According to r2SCAN meta-GGA, a phosphorus-on-indium antisite paired with a phosphorus-on-indium antisite in zinc-blende InP (charge -2, C1 symmetry, local vibrational mode: the 10th highest of 10 found about its light atoms, shared by the defect's P and P, in a phonon gap) (remark: further local modes may be missing) has an angular deviation from ⟨110⟩ of the motion of one atom of the defect's phosphorus pair of 17 deg.